Simulation summary

r²SCAN gives TaMn2Ga (space group Fm-3m) a calculated band-gap energy of 0.0 eV.